Simulation summary

r²SCAN predicts that Ta₈B₁₁ [Imm2] has a smallest boron–boron separation d_min of 1.77 Å and a shortest Ta–B bond length of 2.36 Å.
r2SCAN+rVV10 predicts that CoTaSe2 [P21/c] has a shortest Co–Se bond length of 2.38 Å and a shortest Ta–Se bond length of 2.60 Å.
r²SCAN predicts that Ta₂BAs [P6₃/mmc] has a shortest Ta–B bond length of 2.28 Å and a shortest Ta–As bond length of 2.65 Å.
r²SCAN gives Sr₃In₂Ge [Cmcm] a shortest In–Ge bond length of 2.84 Å, a shortest Sr–Ge bond length of 3.32 Å and a shortest Sr–In bond length of 3.40 Å.
r²SCAN predicts that ScZrCuZn [F4̄3m] has a shortest Sc–Cu bond length of 2.85 Å, a shortest Sc–Zn bond length of 2.85 Å and a shortest Zr–Cu bond length of 2.85 Å.
r²SCAN predicts that Zr3V2Ga6 [Pmmn] has a shortest V–Ga bond length of 2.58 Å, a smallest gallium–gallium separation d_min of 2.61 Å and a shortest Zr–Ga bond length of 2.78 Å.
r²SCAN predicts that Zr₂Ti₅NbCo₂ [P4/mbm] has a shortest Ti–Co bond length of 2.41 Å, a shortest Ti–Nb bond length of 2.78 Å and a shortest Zr–Co bond length of 2.95 Å.
r²SCAN predicts that La3GeC [Pmc21] has a shortest La–C bond length of 2.54 Å and a shortest La–Ge bond length of 3.25 Å.
r²SCAN gives La3SbN2 [Pmmn] a shortest La–N bond length of 2.35 Å and a shortest La–Sb bond length of 3.33 Å.
r²SCAN predicts that CaMgAg₄Zn₂ [R3̄m] has a shortest Mg–Ag bond length of 2.63 Å, a shortest Ag–Zn bond length of 2.72 Å and a shortest Ca–Ag bond length of 3.04 Å.
r²SCAN predicts that Mg₂IrBi [P4/mmm] has a shortest Mg–Ir bond length of 2.68 Å and a smallest bismuth–bismuth separation d_min of 3.19 Å.
r2SCAN+rVV10 predicts that C₂₂H₂₂O₄ [P1̄] has a shortest C–H bond length of 1.08 Å, a shortest C–O bond length of 1.22 Å and a smallest carbon–carbon separation d_min of 1.35 Å.